Task: estimate the OFR2 result for CoFe$_3$Ni$_4$ in P4/mmm.
Answer: net magnetization 1.53 μB/atom

Q: What does mTASK give for FeGaNi$_2$ in P4/mmm (2.5 GPa)?
A: The net magnetization is 0.96 μB/atom.
As measured, FeGaNi2 (orthorhombic martensite) at ambient pressure has a saturation moment per atom of 0.792 μB (5 K).

Q: What does HSE06 give for PtNi7 in P-6m2?
A: The net magnetization is 0.73 μB/atom.

Q: What does LDA give for TiTa4Fe5 in P4/mmm (+2.4% biaxial strain in the (001) plane)?
A: The net magnetization is 0.35 μB/atom.

Task: estimate the PBEsol result for Hg$_2$V in I4/mmm.
Answer: net magnetization 0.00 μB/atom

Task: estimate the r2SCAN result for CmSe$_2$ in Fm-3m.
Answer: net magnetization 2.06 μB/atom

Q: What does r2SCAN+SOC give for CMn2 in P-3m1?
A: The net magnetization is 1.71 μB/atom.

Q: What does PBEsol give for MnPt$_9$Sc$_2$ in I4/mmm (I4/mmm site ordering, fraction of unlike pairs = 67%) (remark: not the ground state)?
A: The net magnetization is 0.34 μB/atom.

Task: estimate the SOGGA11 result for Fe7Co2 in P-3m1.
Answer: net magnetization 2.35 μB/atom

Task: estimate the PBEsol result for FeSi in P2$_1$/c (+0.8% strain applied along the [100] axis).
Answer: net magnetization 0.37 μB/atom
Measurements on unstrained FeSi (phase not stated) find a saturation moment per atom of 0.1 μB (5 K, disordered alloy, per Fe atom, magnetisation measurements).

Q: What does PBEsol give for U$_2$RuGa$_8$ in #123 (+2.4% uniaxial strain along [001], other dimensions held) (remark: not the ground state; doubtful)?
A: The net magnetization is 0.34 μB/atom.

Q: What does HSE06 give for ErP in P63/mmc?
A: The net magnetization is 1.51 μB/atom.

Q: What does AM05 give for Rb2LiCrI6 in P-3m1 (-2.25% biaxial strain in the (0001) plane)?
A: The net magnetization is 0.30 μB/atom.

Task: estimate the BLYP result for Fe$_3$Nb$_2$Pt$_3$ in Pmmm.
Answer: net magnetization 0.46 μB/atom

Task: estimate the HSE06 result for Pt$_2$S$_6$V in R-3 (AFM, alternating (10-11) planes).
Answer: net magnetization 0.00 μB/atom

Q: What does PBEsol give for CrPt$_3$ in I4/mmm (↑↓↑↓ spin order)?
A: The net magnetization is 0.00 μB/atom.
Measurements on CrPt3 (Cu3Au type, Pm-3m) find a saturation moment per atom of 0.545 μB (0 K, ordered state).

Q: What does WC give for CrFeRu$_2$Ta$_2$ in C2/m (+4.5% strain applied along the [100] axis) (remark: doubtful)?
A: The net magnetization is 0.19 μB/atom.

Q: What does HSE06 give for LuNi$_5$ in P6/mmm (+3% [0001] uniaxial strain, lateral dimensions fixed) (remark: doubtful: the run may have ended in a false, metastable or unconverged electronic or spin state)?
A: The net magnetization is 0.37 μB/atom.

Q: What does PBEsol give for Co$_2$FeIn$_2$Ir$_2$Mn in P-4m2 (P-4m2 site ordering, fraction of unlike pairs = 100%)?
A: The net magnetization is 1.16 μB/atom.

Q: What does r2SCAN give for CuGd$_2$O$_4$ in I4/mmm?
A: The net magnetization is 2.01 μB/atom.

Task: estimate the PBEsol result for BaCeCo2O6 in P4/mmm (at 2 GPa) (remark: doubtful).
Answer: net magnetization 0.22 μB/atom

Q: What does r2SCAN give for Al$_3$Ga$_3$Mn$_2$ in P2/m?
A: The net magnetization is 0.54 μB/atom.

Q: What does HSE06 give for Na$_2$NiO$_4$Sn in P2/m (↑↑↓)?
A: The net magnetization is 0.08 μB/atom.

Task: estimate the optB86b-vdW result for FeH$_4$Na$_2$ in I4/mmm (remark: doubtful).
Answer: net magnetization 0.15 μB/atom